First-principles data

| crystal | symmetry | case | functional | remark | result |
|---|---|---|---|---|---|
| monoclinic Co3Ni2O8 | C2/m | V_Ni^{0}, 26-atom cell, from the pure elements | r2SCAN | doubtful | formation energy 4.05 eV |
| rhombohedral Ti3TaCo8 | R3m | V_Co^{0} (site 1 of 4), 36-atom cell, from the pure elements | PBEsol | - | formation energy 2.01 eV |
| monoclinic Y5Ge4 | C2/m | - | r2SCAN+D3(BJ)-ATM | - | density of states within about 0.4 eV of the Fermi level 0.539 states/eV per atom |
| monoclinic CdSn2I6 | C2/m | nanosheet, 1 layer | rVV10 | - | cleavage energy 0.26 J/m² |